Computed values

Q: What does r²SCAN+U shifted to the HSE06 gap give for KPbCrF6 (space group P-31c)?
A: The refractive index at long wavelengths is 1.59, the electronic permittivity is 2.51, the refractive index at 589 nm is 1.60, the birefringence at long wavelengths is 0.021, the birefringence at 589 nm is 0.021 and the Abbe number is 47.

Q: What does r²SCAN+U shifted to the HSE06 gap give for olivine MnMgGeO₄?
A: The refractive index at long wavelengths is 1.78, the electronic permittivity is 3.19, the refractive index at 589 nm is 1.81, the birefringence at long wavelengths is 0.049, the birefringence at 589 nm is 0.050 and the Abbe number is 39.

Q: What does r²SCAN+U shifted to the HSE06 gap give for CoCs₂TeO₆ (space group C2/m, No. 12)?
A: The refractive index at long wavelengths is 1.92, the electronic permittivity is 3.68, the refractive index at 589 nm is 2.01, the birefringence at long wavelengths is 0.300, the birefringence at 589 nm is 0.376 and the Abbe number is 12.

Q: What does r²SCAN+rVV10 shifted to the HSE06 gap give for ZnPd(NH₃)₄(C₂O₄)₂·4H₂O (space group I222, No. 23)?
A: The refractive index at long wavelengths is 1.58, the electronic permittivity is 2.48, the refractive index at 589 nm is 1.59, the birefringence at long wavelengths is 0.159, the birefringence at 589 nm is 0.168 and the Abbe number is 51.

Task: estimate the r²SCAN+rVV10 shifted to the HSE06 gap result for CsRb2ZrCl8 (space group P2/m).
Answer: refractive index at long wavelengths 2.12, electronic permittivity 4.49, birefringence at long wavelengths 1.012, birefringence at 589 nm 0.389, onset of direct absorption at 1 per μm 1.82 eV and calculated onset above band gap 0.00 eV

Q: What does r²SCAN+U shifted to the HSE06 gap give for V₄CsSe₈O₂₄Cl (space group I4, No. 79)?
A: The refractive index at long wavelengths is 1.92, the electronic permittivity is 3.69, the refractive index at 589 nm is 1.97, the birefringence at long wavelengths is 0.180, the birefringence at 589 nm is 0.194 and the Abbe number is 26.

Task: estimate the r²SCAN+rVV10 shifted to the HSE06 gap result for MnCeCsSe₃ (space group Cmcm, No. 63).
Answer: refractive index at long wavelengths 2.09, electronic permittivity 4.37, refractive index at 589 nm 2.16, birefringence at long wavelengths 0.133, birefringence at 589 nm 0.160 and Abbe number 20

Q: What does r²SCAN shifted to the HSE06 gap give for Rh₂GaBa₅O₁₁ (space group Pnma, No. 62)?
A: The refractive index at long wavelengths is 2.69, the electronic permittivity is 7.26, the birefringence at long wavelengths is 0.455, the birefringence at 589 nm is 1.222, the onset of direct absorption at 1 per μm is 1.20 eV and the calculated onset above band gap is 0.12 eV.